With r2SCAN, we obtain for vacancy-compensated Y-doped Hf0.5Zr0.5O2 (monoclinic, P21/c) with 6.25% Y on cation sites and 1.56% vacancies on O sites (in-plane cell vectors of the polar phase's (001) plane scaled by 0% biaxial strain, own orientation of lowest energy, one special quasi-random Hf15Zr15Y2O63 cell) (remark: not checked against measurements) an energy relative to the polar Pca21 film of -35.0 meV per formula unit.
Calculations on Hf0.5Zr0.5O2:Ca (Pca2₁, 3.12% cation-site substitution, 1.56% of O sites vacant for charge balance) (in-plane cell vectors of the polar phase's (001) plane scaled by 0% biaxial strain, own orientation of lowest energy, one special quasi-random Zr16Hf15CaO63 cell) with HSE06 on r2SCAN+rVV10 geometries (remark: not checked against measurements) yield an energy relative to the polar Pca21 film of 0.0 meV per formula unit.
Calculations on antipolar o-HfO2 (Pbca) (pinned to the (101) surface mesh of the polar phase at +1% biaxial strain, own lowest-energy film orientation) with LDA (remark: not checked against measurements) yield an energy relative to the polar Pca21 film of -15.5 meV per formula unit.
With LDA, we obtain for Ga-doped, O-deficient tetragonal Hf0.5Zr0.5O2 (P42/nmc) with Ga on 6.25% of cation sites and compensating vacancies on 1.56% of O sites (in-plane cell vectors of the polar phase's (001) plane scaled by 0% biaxial strain, own orientation of lowest energy, one special quasi-random Hf15Zr15Ga2O63 cell) (remark: the same calculation in r2SCAN+rVV10 missed its lab check; the tetragonal cell is distorted, and is tetragonal only on average) an energy relative to the polar Pca21 film of 9.9 meV per formula unit.
Calculations on vacancy-compensated Ca-doped HfO2 (monoclinic, P21/c) with 3.12% Ca on cation sites and 1.56% vacancies on O sites (in-plane cell vectors of the polar phase's (001) plane scaled by +3% biaxial strain, own orientation of lowest energy, one special quasi-random Hf31CaO63 cell) with HSE06 on r2SCAN+rVV10 geometries (remark: not checked against measurements) yield an energy relative to the polar Pca21 film of -119.1 meV per formula unit.
With HSE06 on r2SCAN+rVV10 geometries, we obtain for Hf0.5Zr0.5O2 in the tetragonal P42/nmc phase with 6.25% germanium substitution on the cation sublattice (in-plane cell vectors of the polar phase's (001) plane scaled by -1% biaxial strain, own orientation of lowest energy, one special quasi-random Hf15Zr15Ge2O64 cell) (remark: the same calculation in r2SCAN+rVV10 missed its lab check) an energy relative to the polar Pca21 film of 3.5 meV per formula unit.
Calculations on vacancy-compensated Sc-doped ZrO2 (monoclinic, P21/c) with 6.25% Sc on cation sites and 1.56% vacancies on O sites (in-plane cell vectors of the polar phase's (111) plane scaled by 0% biaxial strain, own orientation of lowest energy, one special quasi-random Zr30Sc2O63 cell) with PBEsol (remark: not checked against measurements; the monoclinic phase is strongly distorted) yield an energy relative to the polar Pca21 film of 33.8 meV per formula unit.
Calculations on o-Hf0.5Zr0.5O2 (Pca2₁, polar) (in-plane cell vectors of the polar phase's (001) plane scaled by +3% biaxial strain, own orientation of lowest energy, one special quasi-random Hf16Zr16O64 cell) with r2SCAN (remark: not checked against measurements) yield an energy relative to the polar Pca21 film of -21.7 meV per formula unit.
With r2SCAN, we obtain for orthorhombic antipolar ZrO2 (space group No. 61, Pbca) containing gadolinium on 6.25% of its cation sites and charge-balancing oxygen vacancies on 1.56% of its O sites (in-plane cell vectors of the polar phase's (111) plane scaled by +1% biaxial strain, own orientation of lowest energy, one special quasi-random Zr30Gd2O63 cell) (remark: not checked against measurements) an energy relative to the polar Pca21 film of -3.0 meV per formula unit.
Calculations on tetragonal (P42/nmc) ZrO2 with Ba on 3.12% of the cation sites and compensating vacancies on 1.56% of the O sites (clamped to the polar phase's (001) plane at -3% biaxial strain, in its own lowest orientation, one quasi-random Zr31BaO63 cell) with r2SCAN+rVV10 (remark: this method missed its lab check) yield an energy relative to the polar Pca21 film of 6.3 meV per formula unit.
With PBEsol, we obtain for non-polar orthorhombic HfO2 (space group Pbcn) doped with 6.25 cat.% Si (in-plane cell vectors of the polar phase's (111) plane scaled by +1% biaxial strain, own orientation of lowest energy, one special quasi-random Hf30Si2O64 cell) (remark: not checked against measurements) an energy relative to the polar Pca21 film of 23.0 meV per formula unit.
With PBEsol, we obtain for the antipolar Pbca phase of Hf0.5Zr0.5O2 with 6.25% Ce substitution on the cation sublattice (in-plane cell vectors of the polar phase's (111) plane scaled by +1% biaxial strain, own orientation of lowest energy, one special quasi-random Hf15Zr15Ce2O64 cell) (remark: not checked against measurements) an energy relative to the polar Pca21 film of -7.7 meV per formula unit.
With PBEsol, we obtain for tetragonal (P42/nmc) Hf0.5Zr0.5O2 with Sc on 6.25% of the cation sites and compensating vacancies on 1.56% of the O sites (clamped to the polar phase's (111) plane at -1% biaxial strain, in its own lowest orientation, one quasi-random Hf15Zr15Sc2O63 cell) (remark: the same calculation in r2SCAN+rVV10 missed its lab check) an energy relative to the polar Pca21 film of 27.5 meV per formula unit.
Calculations on Hf0.5Zr0.5O2:Gd (Pca2₁, 6.25% cation-site substitution, 1.56% of O sites vacant for charge balance) (in-plane cell vectors of the polar phase's (001) plane scaled by +3% biaxial strain, own orientation of lowest energy, one special quasi-random Hf15Zr15Gd2O63 cell) with r2SCAN+rVV10 (remark: not checked against measurements) yield an energy relative to the polar Pca21 film of -24.7 meV per formula unit.
With HSE06 on r2SCAN+rVV10 geometries, we obtain for antipolar orthorhombic (Pbca) HfO2 with Al on 6.25% of the cation sites and compensating vacancies on 1.56% of the O sites (clamped to the polar phase's (001) plane at 0% biaxial strain, in its own lowest orientation, one quasi-random Hf30Al2O63 cell) (remark: not checked against measurements) an energy relative to the polar Pca21 film of 9.8 meV per formula unit.
Calculations on Mg-doped, O-deficient tetragonal ZrO2 (P42/nmc) with Mg on 3.12% of cation sites and compensating vacancies on 1.56% of O sites (in-plane cell vectors of the polar phase's (111) plane scaled by +1% biaxial strain, own orientation of lowest energy, one special quasi-random Zr31MgO63 cell) with r2SCAN (remark: the same calculation in r2SCAN+rVV10 missed its lab check) yield an energy relative to the polar Pca21 film of 17.5 meV per formula unit.
With RPA@r2SCAN on r2SCAN+rVV10 geometries, we obtain for the P21/c phase of ZrO2 (pinned to the (001) surface mesh of the polar phase at +1% biaxial strain, own lowest-energy film orientation) (remark: not checked against measurements) an energy relative to the polar Pca21 film of -39.3 meV per formula unit.
With LDA, we obtain for orthorhombic antipolar ZrO2 (space group No. 61, Pbca) containing strontium on 3.12% of its cation sites and charge-balancing oxygen vacancies on 1.56% of its O sites (in-plane cell vectors of the polar phase's (001) plane scaled by -2% biaxial strain, own orientation of lowest energy, one special quasi-random Zr31SrO63 cell) (remark: not checked against measurements) an energy relative to the polar Pca21 film of -42.5 meV per formula unit.
With HSE06 on r2SCAN+rVV10 geometries, we obtain for Al-doped, O-deficient tetragonal ZrO2 (P42/nmc) with Al on 6.25% of cation sites and compensating vacancies on 1.56% of O sites (in-plane cell vectors of the polar phase's (001) plane scaled by -1% biaxial strain, own orientation of lowest energy, one special quasi-random Zr30Al2O63 cell) (remark: the same calculation in r2SCAN+rVV10 missed its lab check) an energy relative to the polar Pca21 film of 0.0 meV per formula unit.
With r2SCAN, we obtain for ZrO2 in the tetragonal P42/nmc phase with 6.25% germanium substitution on the cation sublattice (in-plane cell vectors of the polar phase's (001) plane scaled by -3% biaxial strain, own orientation of lowest energy, one special quasi-random Zr30Ge2O64 cell) (remark: the same calculation in r2SCAN+rVV10 missed its lab check) an energy relative to the polar Pca21 film of -45.1 meV per formula unit.
With LDA, we obtain for Ba-doped, O-deficient tetragonal HfO2 (P42/nmc) with Ba on 3.12% of cation sites and compensating vacancies on 1.56% of O sites (in-plane cell vectors of the polar phase's (111) plane scaled by -2% biaxial strain, own orientation of lowest energy, one special quasi-random Hf31BaO63 cell) (remark: the same calculation in r2SCAN+rVV10 missed its lab check; the tetragonal cell is distorted, and is tetragonal only on average) an energy relative to the polar Pca21 film of 23.8 meV per formula unit.
With LDA, we obtain for antipolar orthorhombic (Pbca) HfO2 with Mg on 3.12% of the cation sites and compensating vacancies on 1.56% of the O sites (clamped to the polar phase's (001) plane at -1% biaxial strain, in its own lowest orientation, one quasi-random Hf31MgO63 cell) (remark: not checked against measurements) an energy relative to the polar Pca21 film of -19.9 meV per formula unit.
With PBEsol, we obtain for vacancy-compensated La-doped Hf0.5Zr0.5O2 (monoclinic, P21/c) with 6.25% La on cation sites and 1.56% vacancies on O sites (in-plane cell vectors of the polar phase's (001) plane scaled by +1% biaxial strain, own orientation of lowest energy, one special quasi-random Hf15Zr15La2O63 cell) (remark: not checked against measurements) an energy relative to the polar Pca21 film of -27.9 meV per formula unit.
Calculations on Ca-doped, O-deficient tetragonal ZrO2 (P42/nmc) with Ca on 3.12% of cation sites and compensating vacancies on 1.56% of O sites (in-plane cell vectors of the polar phase's (001) plane scaled by -2% biaxial strain, own orientation of lowest energy, one special quasi-random Zr31CaO63 cell) with r2SCAN (remark: the same calculation in r2SCAN+rVV10 missed its lab check) yield an energy relative to the polar Pca21 film of 11.8 meV per formula unit.
Calculations on the antipolar Pbca phase of HfO2 with 6.25% Ce substitution on the cation sublattice (in-plane cell vectors of the polar phase's (111) plane scaled by -3% biaxial strain, own orientation of lowest energy, one special quasi-random Hf30Ce2O64 cell) with PBEsol (remark: not checked against measurements) yield an energy relative to the polar Pca21 film of -13.6 meV per formula unit.
Calculations on Ti-doped monoclinic ZrO2 (P21/c) with 6.25% of cation sites substituted (in-plane cell vectors of the polar phase's (001) plane scaled by +1% biaxial strain, own orientation of lowest energy, one special quasi-random Zr30Ti2O64 cell) with HSE06 on r2SCAN+rVV10 geometries (remark: not checked against measurements) yield an energy relative to the polar Pca21 film of -49.2 meV per formula unit.
With LDA, we obtain for antipolar orthorhombic (Pbca) HfO2 with Ti on 6.25% of the cation sites (clamped to the polar phase's (111) plane at 0% biaxial strain, in its own lowest orientation, one quasi-random Hf30Ti2O64 cell) (remark: not checked against measurements) an energy relative to the polar Pca21 film of -16.4 meV per formula unit.
Calculations on vacancy-compensated Mg-doped Hf0.5Zr0.5O2 (monoclinic, P21/c) with 3.12% Mg on cation sites and 1.56% vacancies on O sites (in-plane cell vectors of the polar phase's (001) plane scaled by 0% biaxial strain, own orientation of lowest energy, one special quasi-random Zr16Hf15MgO63 cell) with LDA (remark: not checked against measurements) yield an energy relative to the polar Pca21 film of -37.0 meV per formula unit.